According to rev-vdW-DF2, Mg(OH)Cl [P21/m] has a total magnetic moment per atom of 0.00 μB per atom. According to r²SCAN, Th2Fe8Co9 [R-3m] has a total magnetic moment per atom of 1.85 μB per atom. At the r2SCAN+rVV10 level, Ca2Mg(BO3)2 [C2/m] shows a total magnetic moment per atom of 0.00 μB per atom. At the r2SCAN+rVV10 level, NaTh3PSe5 [Pmn21] shows a total magnetic moment per atom of 0.00 μB per atom. At the r²SCAN level, Na3ZnMnO5 [P21] (remark: the magnetic order is undecided) shows a total magnetic moment per atom of 0.00 μB per atom. According to PBE, FeRu3Ir4 [Cmmm] has a total magnetic moment per atom of 0.00 μB per atom. At the HSE06 level, SrGeO3 [R-3] shows a total magnetic moment per atom of 0.00 μB per atom. At the r²SCAN level, MnCoAs [F-43m] shows a total magnetic moment per atom of 1.00 μB per atom. According to r²SCAN, Sr3P2N3 [Cmce] has a total magnetic moment per atom of 0.00 μB per atom. According to r2SCANh, chalcopyrite LiInSe2 [I-42d] has a total magnetic moment per atom of 0.00 μB per atom. At the r²SCAN level, CoNiP [F-43m] shows a total magnetic moment per atom of 0.00 μB per atom. At the r2SCAN+rVV10 level, Mg3Br4Cl2 [C2/m] shows a total magnetic moment per atom of 0.00 μB per atom.